Simulation summary

compound  symmetry  case  method  principal ¹³C hyperfine value (smallest in size) [MHz]  principal ¹³C hyperfine value (middle in size) [MHz]  principal ¹³C hyperfine value (largest in size) [MHz]  core-polarization part of the isotropic ¹³C hyperfine coupling [MHz]
4H-CSi  P6_3mc  C_i-B_Si associate, 4H polytype, charge 0, spin 1/2, on the hexagonal site of Si, about Cs symmetry, nucleus: C with 1 C at 1.52 Å and 3 Si at 1.86 to 1.99 Å, 1.52 Å from the atom with the most spin  HSE06 hybrid DFT  -15.9  -23.1  -24.9  0.27